Simulation summary

We ran r²SCAN+rVV10 on CsTa₂₀Te₃Se₅ in #8 and found that its ρ is 11.09 g/cm^3, its E_compound − E_competing phases is 35 meV per atom, its E_coh is 6.83 eV per atom and its DOS at EF is 0.54 per eV per atom.